First-principles data

Compound & Space group & Method & Bulk modulus [GPa] \\
\hline
rhombohedral Lu$_{2}$Pt$_{3}$Au$_{3}$ & No. 166 & DFT (r2SCAN) & 165 \\
orthorhombic ScCr$_{2}$O$_{3}$Cl$_{3}$ & No. 59 & r2SCAN+rVV10 & 44 \\
hexagonal Hf$_{3}$Mo$_{2}$Si$_{3}$ & No. 193 & DFT (r2SCAN) & 186 \\
rhombohedral LaEu$_{2}$Pt$_{7}$B$_{2}$ & No. 166 & DFT (r2SCAN) & 155 \\